Simulation summary

Crystal, Case, Method, Remark, Lattice thermal conductivity at 300 K (with only the defect's force-constant change) [W/(m K)]
3C-SiC, "Sr_Si, charge state +2, 2 unpaired electrons, free-carrier scattering neglected, defect concentration 1 × 10²⁰ cm⁻³", r²SCAN + T-matrix and Boltzmann transport, this method missed its lab check on dopants that give free carriers; the defect's scattering is probably a little low; leaves out scattering by the defect's spin or reorientation; may not be converged in the phonon mesh, 199